DFT results

harmonic transition-state theory on rev-vdW-DF2 predicts that the reaction HCOOH* → CHOH* + O* on Rh(211) precovered with 1.7 hfac per nm² (1.78 nm² cell, hfac: hexafluoroacetylacetonate) (remark: this method missed its lab check on clean surfaces' barriers; the search may have missed a lower arrangement of the layer; any barrier to entering the layer is left out) has a log10 of the reaction probability per collision from the gas (300 °C, if the layer doesn't block it) of -4.6.
harmonic transition-state theory on RPBE//rev-vdW-DF2 gives the reaction Ru(acac)3* → Ru(acac)2* + acac* on Ru(0001) precovered with 1.3 acac per nm² (1.59 nm² cell, acac: acetylacetonate) (remark: the barrier may be too high, as the path starts above the reactants' lowest state; any barrier to entering the layer is left out; DFT didn't follow the whole path; may be too fast, as any rise to the separated fragments isn't counted) a log10 of the reaction probability per collision from the gas (300 °C, if the layer doesn't block it) of -37.1.
harmonic transition-state theory on optB88-vdW//rev-vdW-DF2 gives *Al(CH3)3 decomposition to *Al(CH3)2 + *CH3 over the Al-terminated (001) facet of θ-phase CuAl2 with CH3 preadsorbed at 4.1 nm⁻² (1.46 nm² cell) (remark: the same calculation in rev-vdW-DF2 missed its lab check on clean surfaces' barriers; the saddle has no imaginary mode on a rigid slab; the surface itself rearranges; may be too fast, as any rise to the separated fragments isn't counted) a log10 of the reaction probability per collision from the gas (300 °C, if the layer doesn't block it) of -1.1.
harmonic transition-state theory on optB88-vdW//rev-vdW-DF2 gives the surface reaction SiH4(ad) → SiH3(ad) + H(ad) on the Si termination of tetragonal MoSi2(112) in the presence of preadsorbed Si (16.9 atoms per nm²) (1.24 nm² cell) (remark: the same calculation in rev-vdW-DF2 missed its lab check on clean surfaces' barriers; the layer has a lower arrangement that the search missed; the surface itself rearranges; counts from the reactant's rearranged layer) a log10 of the reaction probability per collision from the gas (300 °C) of -2.2.
harmonic transition-state theory on RPBE//rev-vdW-DF2 predicts that the reaction HCOOH* → COOH* + H* on Mo(110) precovered with 2.3 (Cp) per nm² (1.75 nm² cell) (remark: any barrier to entering the layer is left out) has a log10 of the reaction probability per collision from the gas (300 °C, if the layer doesn't block it) of -2.2.
harmonic transition-state theory on optB88-vdW//rev-vdW-DF2 predicts that the splitting of surface-bound NH3 into surface-bound NH2 and H on the iridium (111) surface already carrying 1.2 ethylcyclopentadienyl ligands per square nanometer (1.61 nm² cell) (remark: the same calculation in rev-vdW-DF2 missed its lab check on clean surfaces' barriers; any barrier to entering the layer is left out) has a log10 of the reaction probability per collision from the gas (300 °C, if the layer doesn't block it) of -3.7.
harmonic transition-state theory on RPBE//rev-vdW-DF2 predicts that the reaction SiH3I* → SiH2I* + H* on Si-terminated NbSi2(10-12) (remark: it probably has a faster way to split; the saddle is mainly another motion than the bond's breaking) has a log10 of the reaction probability per collision from the gas (300 °C) of -7.2.
harmonic transition-state theory on RPBE//rev-vdW-DF2 gives the reaction Ti(N(CH3)2)3(Cp)* → Ti(N(CH3)2)3* + (Cp)* on Si-terminated C54-TiSi2(111) (remark: a much lower path may exist; DFT didn't follow the whole path) a log10 of the reaction probability per collision from the gas (300 °C) of -22.7.